Simulation summary

the saddle point for the gas-phase IrH(PF3)4 + Cl → Ir(PF3)4 + HCl abstraction reaction (reaction path with 2S+1 = 2) was studied in ωB97X-D3(BJ), where its r(Ir–H) for the bond being broken equals 1.71 Å, its MBO of the breaking Ir–H bond equals 0.47, its length of the forming Cl–H bond equals 1.74 Å and its Mayer's bond order for the nascent chlorine-hydrogen bond equals 0.32.